crystal, system, method, remark, intrinsic coercive field from the path's steepest slope (forward) [MV/cm], intrinsic coercive field from the path's steepest slope (backward) [MV/cm]
polar Pca2₁ phase of ZrO2 with 3.12 cat.% Sc and H on 1.56% of anion sites, "σ = 0, Zr31ScO63H SQS (one configuration), homogeneous P reversal through Pbcm, O anions traversing the metal planes", r2SCAN+rVV10, this method missed its lab check; real films switch at far lower fields, 13.4, 13.4